optB88-vdW//r²SCAN+rVV10 gives methoxo(methyl)bis(methylcyclopentadienyl)hafnium adsorbed on a full inhibitor layer of butylphosphonic acid (bound by BuPO3H2 → PC4H10O3* + ½ H2; 5.7 per nm²), less one molecule per cell, on bare Ru(0001) (1.57 nm² cell) (remark: not checked against measurements; includes a rearrangement of the surface; the reference layer relaxed to a lower form) a molecular adsorption energy (negative if bound) of -1.09 eV.
HSE predicts that a silicon–oxygen divacancy (VSi–VO) in zircon-type HfO₄Si (charge -1, spin 1/2, about C1 symmetry, nucleus: Si with 4 O at 1.62 to 1.63 Å, 5.46 Å from the atom with the most spin) (remark: this charge is never the stable one; the isotropic part lacks core polarization) has a Si-29 contact hyperfine constant of -0.67 MHz and a ²⁹Si dipolar hyperfine coupling T (A∥ = a_iso + 2T) of -0.19 MHz.
transition-state theory on HSE06-D3(BJ)//r²SCAN+rVV10 predicts that the reaction Mo(CO)6 → Mo(CO)5* + CO on amorphous Ta2O5 with 4.7 OH per nm² (1.27 nm² cell, gas at 10 Pa) (remark: r2SCAN+rVV10 missed its lab check on sticking probabilities; one patch of a glass that a learned potential made; the slab has a lower form) has an Arrhenius parameter E_a for the rate constant from the adsorbed state at 250 °C of 1.27 eV, a log k (base 10, k in s⁻¹) for the surface reaction from the adsorbed state at 250 °C of 0.8, a log10 k_r (reverse reaction, k_r in s⁻¹) at 250 °C of 6.0 and a log10 of the reaction probability per impingement at T = 250 °C of -7.9.
binary-encounter-Bethe (BEB) theory on Hartree-Fock orbitals with an ωB97M-V threshold gives gaseous HONO (name: nitrous acid) a peak electron-impact total ionization cross section (TICS) of 4.39 Å².
r²SCAN-D4//PBE0-D3(BJ) predicts that the gas-phase reaction Zn(iPr-amd)(C2H5) → ZnH(iPr-amd) + C2H4 (iPr-amd: N,N'-diisopropylacetamidinate) (remark: the same calculation in ωB97M-V missed its lab check on main-group barriers) has an activation enthalpy of an individual reaction step at 298 K of 172.8 kJ/mol.
r²SCAN-D4//ωB97X-D3(BJ) predicts that the gas-phase dissociative ionization e⁻ + TiCpH → TiH + Cp⁺ + 2 e⁻ (remark: not checked against measurements) has a thermodynamic threshold (T = 0 K) of 12.36 eV.
rev-vdW-DF2 on r²SCAN+rVV10 geometries gives one Mo atom on free-standing monolayer 1H-MoS2 with one S vacancy in the upper face, at 2% biaxial tension (remark: the same calculation in r2SCAN+rVV10 missed its lab check) an E_b at the lowest-energy site, relative to the free atom (positive = bound) of 4.37 eV and a ΔE_min (ref. adatom on pristine sheet) of -2.46 eV.
rev-vdW-DF2 predicts that the surface reaction SiH₂N(C(CH₃)(NCH₃))(CH₃)(ads) → Me-amd(ads) + SiH₂(ads) on Cu(111) (Me-amd: N,N'-dimethylacetamidinate) (remark: this method missed its lab check) has an activation energy from the adsorbed reactant of 0.75 eV.
r²SCAN+rVV10 gives the polar Pca2₁ phase of Hf₀.₅Zr₀.₅O₂ with 6.25 cat.% Sc and compensating vacancies on 1.56% of O sites ((001) film, -3% biaxial strain, Hf₁₅Zr₁₅Sc₂O₆₃ SQS cell, homogeneous polarization switching with polar and spacer layers interchanged) (remark: this method missed its lab check; real films switch at far lower fields) an E_c (intrinsic, max. path slope, forward) of 11.8 MV/cm and an ideal coercive field from the steepest point of the switching energy profile, backward of 11.8 MV/cm.
HSE06 ΔSCF predicts that an O atom (bonded to 2 Zr at 2.04 to 2.16 Å and 1 Hf at 2.07 Å; 2.4 Å from the defect's centre; 2.9 Å into the orthorhombic Hf0.5Zr0.5O2 from the interface) at an O vacancy (charge 0; 1.8 Å into the orthorhombic Hf0.5Zr0.5O2 from the interface) in a stack of orthorhombic Hf₀.₅Zr₀.₅O₂(100) slab supported on non-crystalline SiO₂ (remark: atoms' shifts narrowly missed their lab check; one small model of the interface; the alloy is an ordered stand-in) has a ΔBE (O 1s, same atom, with defect minus without) of 0.32 eV.
HSE06 ΔSCF on r²SCAN+rVV10 geometries gives an N atom (in a molecule with no bond to the surface; bonded to 2 C and Si; accepting an H bond from O) of intact adsorbed trimethyl(pyrrolidino)silane on amorphous SiO2 with 4.1 OH per nm² (coverage 0.69 per nm²) (remark: not checked against measurements; one small patch, and a learned potential made the glass; the surface is metastable, as it has a lower form; at best metastable, as a reacted form is lower) a core-level N 1s binding-energy shift (relative to N bonded to 2 C and Si in gaseous SiMe3(NC4H8)) of 0.94 eV.
RPBE//rev-vdW-DF2 predicts that the reaction Rh(acac)(cod)* → Rh(CH3C(O)CHC(CH2)O)(cod)* + H* on Rh(111) precovered with 0.6 acac per nm² (1.57 nm² cell, acac: acetylacetonate, cod: 1,5-cyclooctadiene) has a ΔE_a,app (covered − clean), with gas-phase reference states of 0.18 eV.